First-principles data

Q: What does optB88-vdW//r²SCAN+rVV10 give for the reaction O-H* + RuCpEt(CO)2 → O-Ru(C5H5)(CO)2* + C2H6 (RuCpEt(CO)2 = dicarbonyl(cyclopentadienyl)(ethyl)ruthenium) on hydroxylated m-ZrO2(-111) with 4.5 bridging OH/nm² (cell footprint 1.33 nm²) (remark: not checked against measurements)?
A: The final-state energy with products adsorbed, relative to reactants at infinite separation is -1.23 eV, the reaction energy to the fully separated products, referenced to the separated reactants is -0.87 eV and the desorption energy of the gaseous by-product is 0.36 eV.

Q: What does DD-RSH-CAM give for S on Ge's site in GeSi3 [P-4m2] (an ordered alloy) (remark: a further charge may be stable; this method missed its lab check)?
A: The upper limit of the stable charge-state range is 2 e and the lower end of the stable charge-state range is 0.00 e.

Q: What does ωB97M-V/SMD//B3LYP-D4 with no outer waters give for [Au(C2H3N3)(H2O)3]3+ in water (square planar, singlet, ligand bound by 1 ring N, protonated at ring N; ligand, in any protonation state: 1,2,4-triazole)?
A: The WBI(Au–N_ring) is 0.51, the lowest Au–OH2 Wiberg bond index is 0.33 and the largest Wiberg index between gold and any aqua ligand is 0.42.

Q: What does r²SCAN+rVV10 give for the etch step (*Ge)(*GeH)2GeH + H2O(g) + H2O(g) → (*Ge)(*GeH)GeH(OH) + *GeH2 + H2O(g) (H2O breaking the Ge-Ge chain bond, with a second H2O as the proton's relay) on Ge(110) with a monolayer of H (one on each outermost Ge atom) (computational cell spanning 1.36 nm² in the surface plane) (remark: its k-points omit Γ, so the gap may be too wide)?
A: The lowest unoccupied energy level of the slab relative to vacuum after the reaction step and removal of any gaseous product is -3.07 eV.

Task: estimate the r²SCAN+rVV10 result for the reaction [C6H13S]* + Hf(NMe2)4 → NMe2* + [C6H13S]Hf(NMe2)3 (Hf(NMe2)4 = tetrakis(dimethylamido)hafnium) at a full inhibitor layer of hexanethiol (bound by HexSH + OH* → C6H13S* + H2O; 4.2 per nm²), less one molecule per cell, on a-HfO2 slab with 6.7 surface OH per nm² (cell footprint 1.19 nm²) (remark: not checked against measurements; from a constrained structure, not a true saddle; one patch of a glass that a learned potential made; the constraint may raise the top).
Answer: TS energy relative to separated reactants 0.31 eV and surface reaction barrier starting from the adsorbed state 1.10 eV

Q: What does r²SCAN+rVV10//rev-vdW-DF2 give for atomic Si adsorbed on Si-terminated IrSi(011) (axes b < a < c) (remark: the same calculation in rev-vdW-DF2 missed its lab check)?
A: The ΔE_f [SiH4(g)/H2(g) reference] is -0.67 eV.

Q: What does RPBE ΔSCF on r²SCAN+rVV10 geometries give for a Si atom (in C2H6FSi; bonded to F and 2 C, and to Ru of the surface) of reacted SiMe3F (split into C2H6FSi (on Ru) and CH3 (on Ru)) on bare Ru(0001) (coverage 0.99 per nm²) (remark: not checked against measurements; other products may be lower)?
A: The core-level Si 2p3/2 binding-energy shift (relative to Si bonded to F and 3 C in gaseous SiMe3F, after adding the adsorbate-free surface's work function) is -1.66 eV.

Task: estimate the LAK + Boltzmann transport with a constant mean free path result for Ir2LaGe2 [#129] (at the r2SCAN equilibrium geometry) (remark: the same calculation in r2SCAN missed its lab check; so anisotropic that a polycrystal's value can lie far from the mean).
Answer: apparent carrier density 1/(e·abs(⟨R_H⟩)) at 295 K 1.81 ×10²² cm⁻³ and Hall-effect mobility at 295 K per nm of carrier mean free path 2.12 cm² V⁻¹ s⁻¹

Q: What does ωB97M-V//r²SCAN+rVV10 give for the reaction Al* + 3 F* + 3 Zn(C2H5)2(g) → Al vacancy + Al(C2H5)3(g) + 3 ZnF(C2H5)(g) at a top Al atom (originally bonded to 3 F and 3 O) on fluorinated α-Al2O3(0001), with 10.2 F per nm² (in a rebuilt form of the surface, 1.37 nm² cell) (remark: r2SCAN+rVV10 missed its lab check on which materials etch; the starting site has a lower form; the surface has many rebuilt forms, and lower ones may exist)?
A: The energy change of the overall reaction per etched atom is 6.87 eV.

Q: What does rev-vdW-DF2//r²SCAN+rVV10 give for Zr(NMe2)4 adsorbed on Si0.5Ge0.5(100)-(2×1), with one H on each dimer atom (coverage 0.82 × 10¹⁴ cm⁻², molecular state) (remark: not checked against measurements; one random arrangement of the alloy)?
A: The E_ad (negative values indicate attraction to the surface) is -0.62 eV.

Q: What does B2GP-PLYP-D3(BJ)//ωB97X-D3(BJ) give for dissociative ionization of gaseous C2F5COF to C2F5⁺ + FCO + 2e⁻ by electron impact (parent molecule: pentafluoropropionyl fluoride) (remark: this method's mean absolute error is over its lab check's limit)?
A: The thermochemical threshold E_th(0 K) is 12.87 eV.

Q: What does ωB97M-V//ωB97X-D3(BJ) give for gaseous CoCp(C2H4) (name: (cyclopentadienyl)(ethylene)cobalt)?
A: The Co 3d character of the excess-electron orbital in the relaxed anion is 91 %, the C 2p character of the excess-electron orbital in the relaxed anion is 7 % and the r_rms (added-electron orbital, anion at its optimized geometry) is 1.0 Å.

Task: estimate the r²SCAN+rVV10//rev-vdW-DF2 result for CH3C(CH3)N adsorbed on Co/Si-terminated CoSi(100) (remark: the same calculation in rev-vdW-DF2 missed its lab check; the slab's lower magnetic state isn't used).
Answer: E_form (ref. CH4(g), NH3(g), H2(g)) 2.05 eV

Q: What does r2SCAN give for O at an interstitial site (O_i) in Ta [#229] (ground-state configuration, O adjacent to 6 Ta)?
A: The lowest of the three local vibrational mode energies of O (host atoms fixed) is 41 meV, the O vibrational energy ħω (middle of three modes, frozen host lattice) is 41 meV and the ħω_max of the three O modes (fixed host) is 84 meV.

Task: estimate the PBEsol result for the (7 -1 1) free surface of Rh [#225] (stepped surface with (100) terraces, unreconstructed) (remark: not checked against measurements).
Answer: surface energy per unit area 2.93 J/m²

Q: What does LAK with a full core hole on r²SCAN geometries give for an O atom (neighbours Ga at 1.84 Å (which has 4 O), In at 2.11 Å (5 O), In at 2.16 Å (5 O)) in a-InGaZnO (In:Ga:Zn = 2:2:1) (defect-free quenched configuration #4, spectral broadening 1 eV, measured ZnO peak used as the energy calibration standard) (remark: not checked against measurements; a learned potential made the glass)?
A: The σ_peak (O K-edge absorption, 1st of 2 peaks) is 0.89 Mb and the σ_peak (O K-edge, 2nd of 2 peaks) is 0.89 Mb.